the aqueous cleavage of the Si-O bond of Si(OSiH3)3-OH (a cluster model of SiO2) by F⁻, 3 further explicit waters, etchant at 1 mol/L, associative path; PBE0-D3(BJ)/SMD//B3LYP-D4 (remark: this method missed its lab check); Gibbs free energy of the intermediate (adduct) relative to the separated reactants at 25 °C: 31.2 kJ mol⁻¹; free energy of the product complex with respect to the isolated reactants at 25 °C: 88.0 kJ mol⁻¹
aqueous oxidation of the Si-H bond of Si(OSiH3)2(SiH3)-H (a cluster model of silicon's native oxide) by H2SO5, stepwise oxidation mechanism, with 3 additional explicit waters, etchant as a preformed complex at 1 M; PBE0-D3(BJ)/SMD//B3LYP-D4 (remark: this method missed its lab check; a structure keeps a stray imaginary mode); Gibbs free energy of the intermediate (adduct) relative to the separated reactants at 25 °C: 62.5 kJ mol⁻¹